| formula | space group | functional | shear modulus [GPa] | Young modulus [GPa] | experimental value |
|---|---|---|---|---|---|
| SnDy4Te3 | I4/mmm | r2SCAN+rVV10 | 38 | 97 | - |
| Y5Te4I | I4/m | r2SCAN+rVV10 | 21 | 57 | - |
| Ga7Li2 | R3m | DFT-r2SCAN | 44 | 105 | - |
| Ba2Sb | I4/mmm | r2SCAN+rVV10 | 17 | 41 | - |
| CoBaCsF6 | F-43m | r2SCAN+U | 17 | 46 | - |
| CaLaFeSbO6 | P1 | r2SCAN+U | 58 | 154 | - |
| Sc3BO6 | Pnma | DFT-r2SCAN | 86 | 223 | - |
| ScGeTe4 | P-1 | r2SCAN+D4 | 8 | 22 | - |
| PtCuSbS3 | P212121 | DFT-r2SCAN | 28 | 73 | - |
| Ni12Sc2P7 | P-6 | DFT-r2SCAN | 74 | 198 | - |
| rhombohedral bismuth iron oxide | R3c | DFT-r2SCAN | 37 | 99 | - |
| NiY3Ge3 | C2/m | DFT-r2SCAN | 61 | 149 | - |
| orthorhombic silicon diarsenide | - | r2SCAN+rVV10 | 18 | 43 | - |
| In2IrLa | Cmcm | DFT-r2SCAN | 28 | 76 | - |
| V3CaO8 | P-1 | r2SCAN+U | 46 | 116 | - |
| Li2ZnSiSe4 | I-42m | r2SCAN+rVV10 | 19 | 50 | - |
| ThNF | R-3m | r2SCAN+rVV10 | 68 | 179 | - |
| InCuPdHf | F-43m | r2SCAN+rVV10 | 45 | 124 | - |
| cubic Ti3Sb | - | DFT-r2SCAN | 64 | 164 | - |
| gadolinium ditelluride | Immm | DFT-r2SCAN | 21 | 55 | - |
| Ti4C3 | C2/m | DFT-r2SCAN | 134 | 328 | - |
| Ag2TiIn | Fm-3m | DFT-r2SCAN | 24 | 67 | - |
| GGG (GGG) | - | DFT-r2SCAN | 87 | 223 | shear modulus = 88.3 GPa (garnet, 298 K, Hill average of single-crystal stiffnesses), Young's modulus = 225 GPa (garnet, single crystal) |
| InLa2Te | R-3m | DFT-r2SCAN | 22 | 56 | - |